gaseous EtPO3H2, name: ethylphosphonic acid / ωB97M-V without VV10//ωB97X-D3(BJ) / dipole moment 1.47 D / mean static electronic polarizability 8.74 Å³
gaseous Si(SiH3)2, name: bis(silyl)silicon / ωB97M-V without VV10//ωB97X-D3(BJ) / dipole moment 0.33 D
isolated neutral S–Zn atom pair, lowest state identified, negative values mean the zinc end is negative / scalar-relativistic r2SCAN / dipole moment (1.8 Å apart) 4.52 D / dipole moment (2 Å apart) 5.02 D
an isolated pair of neutral Zr and Nb atoms, lowest electronic state found, positive if the Nb end is positive / scalar-relativistic r2SCAN / dipole moment (0.7 Å apart) 0.00 D / dipole moment (0.8 Å apart) -0.11 D / dipole moment (0.9 Å apart) -0.06 D / dipole moment (1 Å apart) 0.01 D / dipole moment (1.1 Å apart) 0.06 D / dipole moment (1.2 Å apart) 0.08 D
gaseous H2SO4, name: sulfuric acid / ωB97M-V without VV10//ωB97X-D3(BJ) / dipole moment 3.18 D
gaseous In(NCO)2, name: bis(isocyanato)indium / ωB97M-V without VV10//ωB97X-D3(BJ) / dipole moment 2.51 D
gaseous InH2(OH2), name: aquadihydridoindium / ωB97M-V without VV10//ωB97X-D3(BJ) / dipole moment 2.94 D
gaseous [B(NHtBu)3]2 / PBE0-D3(BJ) (remark: a species has a lower, rearranged form) / dipole moment 0.00 D / HOMO energy -5.92 eV / calculated HOMO-LUMO gap 5.62 eV / zero-point energy 2214.5 kJ/mol / standard entropy at 298 K 1009 J/(mol K) / harmonic wavenumber of the strongest infrared band 1532 cm-1
gaseous In(iPr)3, name: triisopropylindium / ωB97M-V without VV10//ωB97X-D3(BJ) / dipole moment 0.46 D
gaseous NbF4I / PBE0-D3(BJ) / dipole moment 1.66 D / HOMO energy -8.86 eV / calculated HOMO-LUMO gap 5.22 eV / zero-point energy 25.6 kJ/mol / standard entropy at 298 K 384 J/(mol K) / harmonic wavenumber of the strongest infrared band 725 cm-1
gaseous CH2, name: methylene / ωB97M-V without VV10//ωB97X-D3(BJ) / dipole moment 0.63 D
gaseous ZnEt2(py), name: diethyl(pyridine)zinc / ωB97M-V without VV10//ωB97X-D3(BJ) / dipole moment 5.12 D
gaseous GaMe(nPr), name: methyl(propyl)gallium / ωB97M-V without VV10//ωB97X-D3(BJ) / dipole moment 0.70 D
isolated neutral Cs–Pb atom pair, lowest state identified, negative values mean the lead end is negative / scalar-relativistic r2SCAN / dipole moment (1.5 Å apart) -5.51 D / dipole moment (1.6 Å apart) -5.78 D / dipole moment (1.8 Å apart) -6.07 D / dipole moment (2 Å apart) -6.25 D / dipole moment (2.2 Å apart) -6.48 D / dipole moment (2.4 Å apart) -6.82 D
gaseous Co(dmamp)2, dmamp: 1-dimethylamino-2-methyl-2-propoxo / PBE0-D3(BJ) / dipole moment 0.05 D / HOMO energy -5.17 eV / calculated HOMO-LUMO gap 4.92 eV / zero-point energy 1057.5 kJ/mol / standard entropy at 298 K 597 J/(mol K) / harmonic wavenumber of the strongest infrared band 3014 cm-1
gaseous SeO2(OH), name: hydroxodioxoselenium / ωB97M-V without VV10//ωB97X-D3(BJ) / dipole moment 2.59 D
gaseous [SnCl2]2 / PBE0-D3(BJ) / dipole moment 2.01 D / HOMO energy -7.76 eV / calculated HOMO-LUMO gap 5.39 eV / zero-point energy 12.4 kJ/mol / standard entropy at 298 K 444 J/(mol K) / harmonic wavenumber of the strongest infrared band 222 cm-1
gaseous [GaMe2Et]2 / PBE0-D3(BJ) / dipole moment 0.14 D / HOMO energy -7.02 eV / calculated HOMO-LUMO gap 6.67 eV / zero-point energy 721.2 kJ/mol / standard entropy at 298 K 590 J/(mol K) / harmonic wavenumber of the strongest infrared band 635 cm-1
gaseous GaMe(dmae), name: (2-dimethylaminoethoxo)(methyl)gallium / ωB97M-V without VV10//ωB97X-D3(BJ) / dipole moment 4.90 D
gaseous α-terpinene, name: 1-isopropyl-4-methyl-1,3-cyclohexadiene / ωB97M-V without VV10//ωB97X-D3(BJ) / dipole moment 0.65 D / mean static electronic polarizability 18.4 Å³
gaseous Si(CH3)2(N(CH3)2)(NHSiH2NHSiH2N(CH3)2) / ωB97X-D3(BJ) / dipole moment 1.31 D
isolated neutral Be–Ba atom pair, lowest state identified, negative values mean the barium end is negative / scalar-relativistic r2SCAN / dipole moment (2.6 Å apart) 8.06 D
gaseous TaCl5(PH3), name: pentachloro(phosphine)tantalum / ωB97M-V without VV10//ωB97X-D3(BJ) / dipole moment 3.77 D
isolated neutral Be–Ge atom pair, lowest state identified, negative values mean the germanium end is negative / scalar-relativistic r2SCAN / dipole moment (0.1 Å apart) -0.56 D / dipole moment (0.125 Å apart) -0.31 D / dipole moment (0.15 Å apart) -0.20 D / dipole moment (0.2 Å apart) -0.30 D / dipole moment (0.25 Å apart) -0.52 D / dipole moment (0.3 Å apart) -0.75 D